α-cristobalite SiO₂(101) surface with 4.9 single silanol groups per nm², band of the antisymmetric Si-O stretch of O bonded to two Si (one mode per cell) at the reacting site before the step O-SiH3* + H2O → O-SiH2(OH)* + H2 (earlier: SiH3(NiPr2) binds at O-H and loses NiPr2 as HNiPr2), 1.6 nm² supercell | r2SCAN+rVV10 (remark: not checked against measurements) | infrared intensity I⊥ (per cell, field perpendicular to the surface plane) 230 km/mol